DFT results

We ran r2SCAN+rVV10 on Tl2HgZnCl6 [C2/m] and found that its thallium 6s occupation number per atom is 2.0, its DOS-weighted average of E − E$_{VBM}$ over occupied Tl 6s states is -2.75 eV, its thallium 6p occupation number per atom is 0.7, its mercury 5d occupation number per atom is 9.9, its DOS-weighted average of E − E$_{VBM}$ over occupied Hg 5d states is -5.63 eV and its zinc 3d occupation number per atom is 10.
We ran r2SCAN+rVV10 on C$_{10}$H$_{15}$N$_5$O$_6$PbS$_2$ [P$\bar{1}$] and found that its lead 6s occupation number per atom is 1.9, its DOS-weighted average of E − E$_{VBM}$ over occupied Pb 6s states is -6.51 eV, its lead 6p occupation number per atom is 1.1, its DOS-weighted average of E − E$_{VBM}$ over occupied Pb 6p states is -3.72 eV, its carbon 2p occupation number per atom is 2.4 and its DOS-weighted average of E − E$_{VBM}$ over occupied C 2p states is -6.37 eV.
When AlAuSc [P$\bar{6}$2m] is calculated with DFT (r2SCAN), the Fermi-level density of states is 0.40 per eV per atom.
We ran DFT (r2SCAN) on Fe2VS4 [P-1] and found that its ⟨V$_{Bader}$⟩(Fe) is 10.0 Å^3, its ⟨V$_{Bader}$⟩(V) is 9.7 Å^3 and its ⟨V$_{Bader}$⟩(S) is 21.6 Å^3.